## InAs (F-43m) at 6.25% Te occupancy of the As site (1.1×10²¹ Te atoms per cm³), non-SOC calculation, ordered array of charge-neutral dopants, undoped r2SCAN+rVV10 cell parameters
LAK on r²SCAN geometries results
remark: the same calculation in HSE06 missed its lab check; the sampled k-points may miss some valleys
E_F relative to the VB edge: 1.933 eV
absorption-edge blueshift: 1.451 eV
electron optical effective mass: 0.270 m_0
unscreened plasma frequency: 2.38 eV

## O_i defect in amorphous In-Zn oxide, cation ratio In:Zn = 1:1, at a site where it rests at charge 0 as a peroxide ion, with O bonded to Zn at 1.94 Å, In at 2.22 Å, Zn at 2.38 Å, and O bonded to Zn at 1.95 Å, In at 2.28 Å, Zn at 2.47 Å
HSE06 (relaxed in HSE06) results
remark: a learned potential made the glass; not checked against measurements, and a related check on crystals missed; one site in one model
effective electron–electron correlation energy U: -0.63 eV

## amorphous multicomponent oxide with In, Ga and Zn cations in a mole ratio of 3:1:2, In atom (bonded to 5 O; to 6 O without the defect; 2.45 Å from the defect) at an O vacancy (charge +2; the missing O was bonded to 4 In; nearest metals In at 2.0 Å, In at 2.3 Å, In at 2.4 Å, In at 2.4 Å and Ga at 3.3 Å)
LAK on r²SCAN geometries results
remark: such values missed their lab check, which had only other elements; a learned potential made the glass; includes a lasting rearrangement of the glass
¹¹⁵In quadrupole coupling C_Q (eQV_zz/h): 177 MHz

## aqueous equilibrium [WO3(OH)]⁻ + C2H2O4 ⇌ [WO2(C2O4)(OH)(H2O)]⁻, ligand, in any protonation state: oxalate
PBE0-D3(BJ)/SMD//B3LYP-D4 with 12 explicit outer waters results
remark: not checked against measurements, and ωB97M-V/SMD's mean absolute error on binding constants is 1.8 log units; a structure keeps a stray imaginary mode
log10(K_eq) at T = 25 °C: 8.6

## amorphous Si₃N₄ substrate (NH₂ density 4.3/nm², NH density 4.3/nm²) after HF-eliminating chemisorption of the MoF₆ precursor on N-H* to give N-MoF₅*, H2 adsorbed, 1.16 nm² supercell
optB88-vdW//r²SCAN+rVV10 results
remark: not checked against measurements; one patch of a glass that a learned potential made; the precursor's own reaction is doubtful; the slab has a lower form
adsorption energy for molecular (undissociated) adsorption, negative if favourable: -0.11 eV

## a shorted capacitor of wurtzite GaN (0001) between O-ended IrO2(101) electrodes, 8 cation planes thick, rutile IrO2 strained to fit the film, single domain, planes counted from the interface that the polarization points away from
r²SCAN+rVV10 results
remark: not checked against measurements; the electrode is strained by up to 5.6%; an interface reacted
out-of-plane polar shift between the cation and anion sublattices at cation layer 7: 0.65 angstrom
out-of-plane polar shift between the cation and anion sublattices at cation layer 8: 0.65 angstrom

## gaseous TeS2⁺, doublet, rearranged, cation of: tellurium disulfide
ωB97X-D3(BJ) results
zero point energy (ZPE): 0.076 eV

## interstitial H at the metastable form of the coincidence interface of Si-terminated NiSi2(111) with N-terminated TiN(111), solute coverage 1 atom per 0.88 nm², 7:12 coincidence cell, 10.9° rotation, TiN strained -2.8% and -2.8%
RPBE results
remark: the same calculation in r2SCAN missed its lab check; an idealized interface, with no sites tried inside the TiN; the clean interface may be only metastable; the conductor would break within itself first; the fracture surfaces are metastable
Rice-Wang change in cleavage work per impurity atom (negative when embrittling), impurity left on the NiSi₂ side of the cleaved interface: -0.26 eV

## w-GaN:La with La at 8.33% of cation sites, (0001) film, +3% biaxial strain, Ga₄₄La₄N₄₈ SQS cell, homogeneous polarization switching via the h-BN-like structure
r²SCAN+rVV10 results
remark: not checked against measurements
barrier height for polarization switching: 392.1 meV per formula unit
ΔE between final and initial polarization states, E_final − E_initial, with dopants kept on their original sites: 1.4 meV per formula unit
P_s = ΔP/2 along the c axis: 115.3 μC cm⁻²

## Cu₂O(100) with 5.6 bridging OH/nm² (model of native copper oxide), reaction C3H9OSi* + H2 → C3H10OSi + H* at a full inhibitor layer of (dimethylamino)trimethylsilane (bound by SiMe3(NMe2) + H* → SiC3H9* + C2H7N; 2.8 per nm²), 1.43 nm² supercell
optB88-vdW//r²SCAN+rVV10 results
remark: r2SCAN+rVV10 missed its lab check on layers' densities and losses; the gaseous product is hardly bound there
reaction energy from the separated reactants to the adsorbed products: 0.67 eV

## Si₄₀O₄₀N₁₈C₁₀H₁₄ model of amorphous SiOCN with 11 at.% hydrogen, reaction Si-C + H2 → Si-H + H-C of one molecule with one Si-C bond, at one 1.84 Å bond picked as typical, with the attacked Si bonded to 1 O, 2 N and 1 C, and the leaving C to 2 H and 2 Si at angles of 106°, 113° and 114° to the bond, at the transition state
r²SCAN+rVV10 results
remark: the glass is a bond-switching model; other bonds change too
imaginary frequency ν‡ with the rest of the glass network frozen: 696 cm-1
interatomic distance from the attacked Si center to the leaving-group C: 2.19 angstrom
distance of the molecule's attacking hydrogen atom from the attacked silicon atom: 1.61 angstrom
H(attacking)–H(transferred) distance: 1.27 angstrom
interatomic distance between the departing C and the migrating H: 1.19 angstrom

## dissociative (e,2e) reaction of gas-phase C₂F₃Br leading to neutral CF₂CBr and the F⁺ ion, parent molecule: bromotrifluoroethylene
CCSD(T)//ωB97X-D3(BJ) results
minimum energy thermochemically required for the reaction at 0 K: 22.30 eV